formula; method; remark; ΔG (700 K, 1 bar) [kJ/mol]
the gas-phase reaction Cr(CO)5(PH3) → Cr(CO)5 + PH3; ωB97M-V//PBE0-D3(BJ); this method missed its lab check; 31
gas-phase reaction TaH(OMe)4 → Ta(OMe)3 + MeOH; ωB97M-V//PBE0-D3(BJ); not checked against measurements; 106
gas-phase reaction TaF5(NH3) → TaF5 + NH3; ωB97M-V//PBE0-D3(BJ); not checked against measurements; 36